Calculated properties

We ran rVV10 on a neutral Cu-on-Ge antisite in Cu5Ge (Cmmm) (36-atom cell, Ge-rich) (remark: doubtful: it includes the strain energy of another functional's geometry) and found that its formation energy is -0.55 eV.
When a neutral F vacancy (4-fold site) in Cs2KCdF6 (C2/m) (30-atom cell, from the pure elements) is calculated with SevenNet-l3i5 (machine-learned potential), the formation energy is 0.10 eV.
When neutral V_Se (6-fold site) in monoclinic La2Se3 (P21/m) (30-atom cell, Se-rich) is calculated with SevenNet-0 (machine-learned potential) (remark: doubtful: a label or description may not fit the structure that was computed), the formation energy is 2.30 eV.
We ran r2SCAN on neutral V_Al (next to 12 Al, 1 Ca and 1 Rh) in triclinic CaRhAl11 (P-1) (26-atom cell, from the pure elements) and found that its formation energy is 0.86 eV.
When neutral Os_Ge (next to 6 Os and 3 Sc) in hexagonal ScOsGe (P-62m) (27-atom cell, from the pure elements) is calculated with PBEsol, the formation energy is 2.64 eV.
We ran PBEsol on neutral Ru_Bi in hexagonal Sc6RuBi2 (P-62m) (27-atom cell, from the pure elements) and found that its formation energy is 1.39 eV.
When a neutral Pd vacancy in BaPd2Ge (P63/mmc) (32-atom cell, from the pure elements) is calculated with LDA (remark: doubtful: it includes the strain energy of another functional's geometry), the formation energy is 1.12 eV.
We ran PBEsol on neutral Ir_Si in tetragonal BaIrRhSi2 (I-4m2) (25-atom cell, from the pure elements) and found that its formation energy is 2.53 eV.
When neutral Y_Pt (5-fold site) in tetragonal Y2Pt3AgGe4 (P-4m2) (30-atom cell, from the pure elements) is calculated with TPSS (remark: doubtful: it includes the strain energy of another functional's geometry), the formation energy is 2.94 eV.
When neutral Hf_i in orthorhombic Sc14HfTi (Amm2) (32-atom cell, from the pure elements) is calculated with HSE06 (remark: doubtful: it includes the strain energy of another functional's geometry), the formation energy is 1.81 eV.
We ran LDA on neutral Si_i in trigonal SnSi11 (P31m) (36-atom cell, Sn-rich) (remark: doubtful: it includes the strain energy of another functional's geometry) and found that its formation energy is 2.52 eV.
When neutral Vac_W in tetragonal VW2B2 (P4/mbm) (30-atom cell, from the pure elements) is calculated with PBEsol, the formation energy is 3.28 eV.